Formula & Theory & Magnetization M [μ_B/atom] \\
\hline
alpha-Ga$_4$GeO$_8$ & HSE06 & 0.0 \\